DFT results

Crystal & Symmetry & Case & Theory & Remark & Directionally averaged hole effective mass (harmonic mean) [m0] \\
\hline
MgAl2TiO6 & R-3 & - & r2SCAN meta-GGA & doubtful & 1.153 \\
Na3SbS4 & P-43m & - & M11-L & doubtful & 2.853 \\
SrSnN2 & I-42d & - & DFT (PBEsol) & - & 0.614 \\
Be2Si2PAs3 & C2 & - & r2SCAN-L & - & 0.262 \\
NaLiIn2Te4 & I-4 & - & r2SCAN+D3(BJ) & - & 0.458 \\
rock-salt SrO & Fm-3m & at 12 GPa & AM05 & doubtful & 0.953 \\
ScInSSe & R3m & - & SCAN+rVV10 & - & 0.326 \\
Ag2GaAlO4 & P-3m1 & - & r2SCAN meta-GGA & doubtful & 2.513 \\